Simulation summary

Al₃BN₂P₂ [P3m1]
functional: SCAN+rVV10
density of states within about 0.2 eV of the Fermi level: 0.034 states/eV per atom